Cl<sub>2</sub> on clean Ir(111) (coverage 0.98 per nm², reacted: split into 2 × Cl (on Ir), 1 Cl-Cl bond opened) was studied in rev-vdW-DF2, where its minimum Cl-Ir distance between adsorbate Cl and surface Ir equals 2.48 Å.